{"compound": "C10H4As2S2", "space_group": "P21/c", "method": "r²SCAN+D3(BJ)", "formation energy [eV per atom]": 0.34}
{"compound": "PdHg6", "space_group": "R-3m", "method": "PET-OMat-S (machine-learned potential)", "formation energy [eV per atom]": 0.04}
{"compound": "TiMoS2Te2", "space_group": "P-6m2", "method": "SOGGA", "remark": "doubtful: it includes the strain energy of another functional's geometry", "formation energy [eV per atom]": -0.73}
{"compound": "La4WAs2Te", "space_group": "P2/m", "method": "HSE06", "remark": "doubtful: the run may have ended in a false, metastable or unconverged electronic or spin state", "formation energy [eV per atom]": -0.75}
{"compound": "RhCuAl2", "space_group": "P4/mmm", "method": "RPA@PBEsol", "remark": "doubtful: it includes the strain energy of another functional's geometry", "formation energy [eV per atom]": -0.65}
{"compound": "Ba4Rh2Au2CN", "space_group": "I4/mmm", "method": "WC", "formation energy [eV per atom]": -0.54}
{"compound": "Cr11Si5", "space_group": "Pm-3m", "method": "r²SCAN+rVV10", "remark": "doubtful", "formation energy [eV per atom]": -0.12}
{"compound": "Ru3NiAl4", "space_group": "Cmmm", "method": "r2SCAN", "formation energy [eV per atom]": -0.77}